DFT results

Q: What does Boltzmann equation in r2SCAN+rVV10, with Br's mass set to 35.5 give for Ba2TeBr2 (space group P-3m1) (temperature: 300, mass of: Br, mass: 35.5)?
A: The Tr(κph)/3 at T = 300 K from the phonon Boltzmann equation at the r2SCAN level, with one atomic species assigned a different mass is 2.07 W/m-K, the phonon thermal conductivity κph in the highest-κ direction at 300 K, from the Boltzmann equation with r2SCAN and a modified mass for one element is 2.25 W/m-K, the smallest principal component of the lattice thermal conductivity tensor at 300 K from the Boltzmann transport equation with r²SCAN and a modified mass for one element is 1.98 W/m-K, the ratio of κph along the most conductive direction to that along the least conductive at 300 K with one element assigned a different mass (Boltzmann transport, r²SCAN meta-GGA) is 1.13, the isotopically pure average lattice thermal conductivity at 300 K (r2SCAN, BTE, one element's mass changed) is 2.08 W/m-K and the mean fractional linewidth ⟨Γ/ω⟩ at T = 300 K from the phonon BTE (r2SCAN, one element assigned a different mass) is 2.48 %.

Task: estimate the r²SCAN result for Ta4Nb4Re (space group C2/m).
Answer: formation energy per atom -0.14 eV/atom